| Crystal | Case | Method | Remark | log10 of the forward rate constant in s⁻¹ at 200 °C, per site at unit coverages | log10 of the forward rate constant in s⁻¹ at 300 °C, per site at unit coverages | log10 of the forward rate constant in s⁻¹ at 400 °C, per site at unit coverages |
|---|---|---|---|---|---|---|
| reaction Ru(cymene)(chd)* + O* → Ru(chd)* + cyclo[C(CH(CH3)2)CHCHC(CH3)(O)CHCH]* on Ru(10-15) | chd: 1,3-cyclohexadiene, cymene: p-cymene | harmonic transition-state theory on optB88-vdW//rev-vdW-DF2 | the same calculation in rev-vdW-DF2 missed its lab check on barriers; an adsorbate's ring lies on the surface, and has nearly left its metal; the barrier may be far too high, as the path may not begin at the reactant's lowest pose | -17.3 | -12.0 | -8.3 |